First-principles data

| Formula | Symmetry | System | Theory | Remark | Result |
|---|---|---|---|---|---|
| isolated neutral Sr–Hg diatomic system | - | lowest state found, E(AB) − E(A) − E(B) | scalar-relativistic ωB97M-V | not checked against measurements | interaction energy at a separation of 0.35 Å 10310.6 eV; interaction energy at a separation of 0.4 Å 7112.3 eV; interaction energy at a separation of 0.45 Å 4998.3 eV; interaction energy at a separation of 0.5 Å 3554.9 eV; interaction energy at a separation of 0.6 Å 1930.3 eV; interaction energy at a separation of 0.7 Å 1131.5 eV |
| quartz (silica) | No. 154 | P-on-Si substitution neighboring a C-on-O substitution, charge 0, spin 1/2, about C1 symmetry, nucleus: Si with 3 O at 1.62 to 1.63 Å and 1 C at 1.77 Å, 1.77 Å from the atom with the most spin | DD-PBE0 on HSE06 geometries | the isotropic part lacks core polarization | A_iso(²⁹Si) 50.5 MHz; axial component b of the ²⁹Si hyperfine tensor (A∥ = a + 2b) -2.16 MHz |
| cubic copper (Cu) | No. 225 | [111] tensile deformation with full transverse and shear relaxation | PBEsol | past the first instability in r2SCAN | true tensile stress at 12.5% strain 20.8 GPa; true tensile stress at 15% strain 22.8 GPa; true tensile stress at 17.5% strain 24.2 GPa; true tensile stress at 20% strain 25.1 GPa; true tensile stress at 22.5% strain 25.5 GPa; true tensile stress at 25% strain 25.5 GPa |
| the gas-phase dissociation NiCl2⁻ → NiCl⁻ + Cl | - | - | ωB97M-V//ωB97X-D3(BJ) | not checked against measurements; a ground state's spin is unsure | dissociation energy (T = 0 K) 5.35 eV |
| gaseous bis(N,N'-diisopropylacetamidinato)magnesium (Mg(iPr-amd)2) | - | C atom (bonded to 3 H and C; C-C 1.51 Å; one of 2 alike), isolated molecular species | r2SCAN on r2SCAN+rVV10 geometries | - | ground-state QTAIM charge of C -0.05 e; final-state partial charge on C from Bader analysis, including the charge of the core hole -1.12 e |
| a-InGaZnO (In:Ga:Zn = 1:1:4) | - | O atom (bonded to 1 Ga and 3 Zn; 3.79 Å from the defect) at interstitial H (charge -1; as H on metal; nearest metals Zn at 1.7 Å, In at 1.9 Å, Zn at 2.5 Å, In at 2.9 Å and Zn at 3.2 Å) | r2SCAN | such values missed their lab check; a learned potential made the glass; usually not the lowest form at this charge | ¹⁷O quadrupolar coupling constant C_Q 1.68 MHz; quadrupole asymmetry parameter η 0.73 |
| SiMe4 adsorbed on bare Ru(0001) | - | molecular adsorption, coverage 0.99 nm⁻² | rev-vdW-DF2 | the same calculation in r2SCAN+rVV10 missed its lab check | adsorption energy, defined as E(adsorbate/surface) − E(surface) − E(free adsorbate) -0.46 eV |
| NH2 adsorbate on Ir(111) with an existing adlayer of 1.9 C5H4Me per nm² | - | A = 1.61 nm² | r2SCAN+rVV10//rev-vdW-DF2 | the same calculation in rev-vdW-DF2 missed its lab check on clean surfaces; the clean surface's cell may differ in width | change in adsorbate binding energy from the clean surface (positive = weakened, negative = strengthened) 0.32 eV |
| amorphous indium zinc oxide with an atomic In:Zn ratio of 1:5 | - | Zn atom (neighbours O at 1.98, 1.99 and 2.00 Å; H at 1.71 Å; nearest metal Zn at 3.00 Å; 1.71 Å from the defect) at an O vacancy holding one H (charge -1; as H on metal; the missing O was bonded to 4 Zn; nearest metals Zn at 1.8 Å, Zn at 1.9 Å, Zn at 2.4 Å, Zn at 2.6 Å and Zn at 3.2 Å) | HSE06 on r2SCAN geometries | such values missed their lab check; a learned potential made the glass; it may ionize in a larger cell; metals trap two of the electrons, and in HSE06 such forms are almost never as stable as charge +1 | zinc-67 quadrupolar coupling C_Q -12.9 MHz; quadrupole asymmetry parameter η 0.57 |
| an O vacancy near the interface of amorphous HfO2 on amorphous InGaZn4O7 | - | 1.8 Å into the amorphous InGaZn4O7 from interface 1, total charge 0, reaction: the O vacancy + H2 → 2 H on its cations | r2SCAN+rVV10 | one path at one site in one model; more than one step, with one saddle converged; not checked against measurements | ETS − EFS 1.12 eV |
| a-InGaZnO (In:Ga:Zn = 1:3:2) | - | Zn atom (bonded to 4 O; 2.70 Å from the defect) at an O vacancy (charge 0; the missing O was bonded to 2 In and 1 Ga; nearest metals Ga at 1.6 Å, In at 1.7 Å, In at 2.2 Å, Zn at 2.7 Å and Ga at 2.7 Å) | LAK on r2SCAN geometries | such values missed their lab check; a learned potential made the glass; the sign means little, as η is near 1 | zinc-67 quadrupolar coupling C_Q 21.8 MHz |
| H_i near the interface of Al0.25Ga0.75N grown pseudomorphically on GaN(0001) | - | in the GaN layer, 5.3 Å from its Ga-polar (0001) boundary with Al0.25Ga0.75N (interface 1), +1 state bonded to 1 N, -1 state to 3 Ga | TASK | one site in one model; the same calculation in HSE06 missed its lab check | Fermi level position above the GaN VBM where the stable charge state changes between +1 and -1 2.44 eV |
| isolated neutral B–Ge diatomic system | - | lowest state found, E(AB) − E(A) − E(B) | scalar-relativistic PBE0 | not checked against measurements | interaction energy at a separation of 1.4 Å 2.485 eV; interaction energy at a separation of 1.5 Å 0.285 eV; interaction energy at a separation of 1.6 Å -1.349 eV |
| molecular O2 interstitial defect in a-Ga2O3 | - | charge -2, as a peroxide ion, with O bonded to Ga at 1.86 Å, and O bonded to Ga at 1.84 Å | r2SCAN | a learned potential made the glass | O–O bond distance 1.485 Å; wavenumber of the highest harmonic normal mode of the defect in a frozen host 895 cm^-1; average Bader charge of those O atoms -0.70 e |
| free-standing monolayer WSe2 (2H) under 4% biaxial tension | - | - | r2SCAN+rVV10 | such values missed their lab check | E_VBM vs. vacuum -5.40 eV |
| monoclinic hafnium oxide | No. 14 | W-on-Hf substitution, charge +1, spin 1/2, about C1 symmetry, nucleus: Hf with 7 O at 2.04 to 2.23 Å, 3.42 Å from the atom with the most spin | PBEsol on HSE06 geometries | hardly checked against measurements for such a metal; the isotropic part lacks core polarization | isotropic hyperfine coupling constant of ¹⁷⁷Hf 30.6 MHz; axial part (A∥ − A_iso)/2 of the ¹⁷⁷Hf hyperfine tensor 1.13 MHz |
| polar orthorhombic Hf0.5Zr0.5O2 (space group 29) with cation-site Be at 3.12% and compensating O vacancies on 1.56% of the O sublattice | - | coherently strained (001) film, -2% biaxial, disorder represented by one Zr16Hf15BeO63 quasirandom cell, single ferroelectric domain, 1-axis long, 3-axis parallel to the fluorite-referenced polarization | LDA | not checked against measurements; functionals disagree widely | substrate-clamped piezoelectric constant d33,f in the out-of-plane direction -3.69 pm/V |
| β-Si3N4(0001) with 6.0 × 10¹⁴ cm⁻² OH and 6.0 × 10¹⁴ cm⁻² NH | - | (cyclopentadienyl)trimethoxohafnium adsorbed, supercell area of 1.50 nm² | transition-state theory on optB88-vdW//r2SCAN+rVV10 | not checked against measurements; the slab has a lower form | Arrhenius activation energy for molecular desorption (250 °C) 1.27 eV; common logarithm of k_des in s⁻¹ for the molecularly adsorbed species leaving intact at 150 °C 6.7; common logarithm of k_des in s⁻¹ for the molecularly adsorbed species leaving intact at 250 °C 9.6; common logarithm of k_des in s⁻¹ for the molecularly adsorbed species leaving intact at 350 °C 11.5; common logarithm of k_des in s⁻¹ for the molecularly adsorbed species leaving intact at 450 °C 12.9 |
| bare W(110) | - | reaction HfCp(NMe2)3 → C11H22HfN3* + H* (by C-H scission; HfCp(NMe2)3 = (cyclopentadienyl)tris(dimethylamido)hafnium) at a full inhibitor layer of butanethiol (bound by BuSH → C4H9* + S* + ½ H2; 2.7 per nm²), less one molecule per cell,, 1.48 nm² cell, gas at 10 Pa | transition-state theory on r2SCAN+rVV10 | not checked against measurements; an unconfirmed saddle; with estimated vibrations | activation energy for reaction out of the adsorbed state from the Arrhenius equation at 250 °C 0.39 eV; log₁₀ of the Arrhenius prefactor for the surface reaction starting from the adsorbed state, in s⁻¹, at 250 °C 13.1; lg(k/s⁻¹) for the reaction starting from the adsorbed state, 250 °C 9.4; log10 of the rate constant of the reverse reaction in s⁻¹ at 250 °C 2.4; log10 of the probability of reaction per gas-surface collision at 250 °C -1.3 |
| rocksalt lutetium monosulfide | No. 225 | relaxed using the r2SCAN functional | r2SCAN + SOC | - | ballistic conductance per unit area across the (001) plane 0.724 ×10¹⁵ S/m²; ballistic conductance per unit area across the (110) plane 0.801 ×10¹⁵ S/m²; ballistic conductance per unit area across the (111) plane 0.832 ×10¹⁵ S/m² |
| monoclinic zirconia | No. 14 | Ag-on-Zr substitution, minimum-energy configuration at every charge state | r2SCAN | not checked against measurements | relaxation volume in charge state -3 with the Fermi level at the valence band maximum 12.2 Å³; relaxation volume for q = -3, EF at the CBM 11.9 Å³; dE_f/dε_∥ ((001) biaxial strain, tension positive, charge state -3, EF = E_VBM) -291 meV/%; first derivative of the defect formation energy with respect to tensile strain, [100] uniaxial stress, q = -3, Fermi level pinned at the top of the valence band -158 meV/% |
| a bilayer of H-WSTe (S-W-Te from the bottom) on WSe2 in AbA AbA stacking | - | sites lettered from the bottom, anions in capitals, strained to a common lattice | LDA | not checked against measurements | energy measured from that of the AbA BcB registry 80.96 meV per unit cell; interlayer spacing d (between the facing atomic planes) 3.706 Å; electrostatic potential jump from the vacuum below to the vacuum above 1324.5 mV |
| AlMe2Cl adsorbed on Si(100)-(2×1), with one OH and one H on each dimer, and every OH on the same side of the row | - | coverage 0.85 per nm², intact | r2SCAN+rVV10 | - | shortest Al_ads–O_surf bond distance 1.91 Å; closest H···Cl hydrogen-bonding contact, surface O-H as donor 2.25 Å; largest-magnitude change in Al-Cl bond length on adsorption (signed) 0.093 Å; largest-magnitude change in Al-C bond length on adsorption (signed) 0.018 Å |
| gas-phase dissociative ionization e⁻ + SnCl2(OEt) → SnCl2 + OEt⁺ (rearranged) + 2 e⁻ | - | - | ωB97M-V//ωB97X-D3(BJ) | not checked against measurements | thermodynamic energy threshold E_thr at 0 K 7.55 eV |
| reaction TiBr* + H* → Ti* + HBr* on Si-terminated C49-TiSi2(021) (axes a < c < b) | - | - | harmonic transition-state theory on rev-vdW-DF2 | this method missed its lab check on barriers; only an estimate, as no saddle converged | log10(kf/s⁻¹) at 200 °C, per site at unit coverages -12.6; log10(kf/s⁻¹) at 300 °C, per site at unit coverages -8.1; log10(kf/s⁻¹) at 400 °C, per site at unit coverages -4.9; log10 of the backward rate constant in site⁻¹ s⁻¹ at 300 °C and unit coverages 11.9 |
| α-Al2O3 | R-3c | Fe on Al's site, charge +1, spin 1, about C1 symmetry, nucleus: O with 3 Al at 1.88 to 2.02 Å and 1 Fe at 1.90 Å, 1.9 Å from the atom with the most spin | r2SCAN on HSE06 geometries | in a test radical the isotropic part was over 25% off the all-electron value | isotropic ¹⁷O HFCC -1.86 MHz; ¹⁷O axial hyperfine parameter b with A∥ = a + 2b 2.77 MHz |
| CO adsorbate layer on the mixed Mo–N termination of β-Mo2N(001) | - | A = 1.08 nm² | r2SCAN+rVV10//rev-vdW-DF2 | not checked against measurements | coverage-averaged adsorption energy at 13.0/nm², per adsorbate, negative when stable -1.43 eV |
| gas-phase reaction Al(N(CH3)2)2Cp → Al(N(CH3)2)(CH3N)Cp + CH3 | - | - | RPBE//PBE0-D3(BJ) | not checked against measurements | ΔH_rxn at 298 K 289.1 kJ mol⁻¹ |
| wurtzite GaN with Sc on 16.7% of the cation sites, with the dopants filling adjacent basal planes in turn | - | stress-free, Ga40Sc8N48 cell | r2SCAN | the same calculation in r2SCAN+rVV10 missed its lab check | high-frequency relative permittivity ε∞ perpendicular to c 5.64; electronic dielectric constant along [0001] 5.68 |
| low-density amorphous InGaZnO4 (4.75 g/cm³) | - | Ga atom (with a share of the trapped electrons; neighbours O at 1.84, 1.93 and 1.95 Å; nearest metal Zn at 2.40 Å; 3.74 Å from the defect) at an O vacancy holding one H (charge -1; as H on metal; the missing O was bonded to 1 Ga and 3 Zn; nearest metals Ga at 1.7 Å, Zn at 1.8 Å, Zn at 2.1 Å, Ga at 3.7 Å and In at 3.7 Å) | r2SCAN | not checked against measurements; a learned potential made the glass; it may ionize in a larger cell; metals trap two of the electrons, and in HSE06 such forms are almost never as stable as charge +1; without the cell's charged background, about 0.2 eV higher per unit of positive charge; with the core hole its sign may differ | ΔEB(Ga 1s, initial state) with respect to the pristine-film Ga average -0.45 eV; defect-induced initial-state shift in the Ga 1s binding energy of the same atom -0.19 eV |
| t-Hf0.5Zr0.5O2 (100) slab in vacuum (P42/nmc, 8 cation layers) | - | indices based on a 3.6 × 3.6 × 5.2 Å unit cell, alternating Hf/Zr layers, 1 substitution(s) of 2 F for one O per 37 Å² on each side | LDA on r2SCAN+rVV10 geometries | not checked against measurements | bulk energy difference ΔE, parent phase minus monoclinic (P21/c) phase 84.5 meV per cation |
| aqueous conversion of [In(C2H4NO2)2(H2O)2]⁺ (octahedral, singlet, ligand bound by 2 amine N and 2 carboxyl O) to [In(C2H4NO2)(C2H5NO2)(OH)(H2O)2]⁺ (octahedral, singlet, ligand bound by 1 amine N and 2 carboxyl O, protonated at amine N) | - | balanced by liquid water; ligand, in any protonation state: glycinate | ωB97M-V/SMD//B3LYP-D4 with no outer waters | not checked against measurements | change in standard Gibbs free energy at 25 °C 19.8 kJ mol⁻¹ |